[r2SCAN+rVV10] (101)-oriented α-cristobalite SiO₂ with 4.9 single surface silanol groups per square nanometer, etch step (*O)3SiCl + HCl(g) + H2O(g) → (*O)2SiCl2 + *OH + H2O(g) (HCl breaking the Si-O back bond, with H2O as the proton's relay), 1.63 nm² slab model (remark: this method missed its lab check on barriers; a higher saddle may lie on the way; a lower path may exist; a proton is already shared or passed in the adsorbed state): activation energy Ea with respect to the adsorbed reactant state = 2.23 eV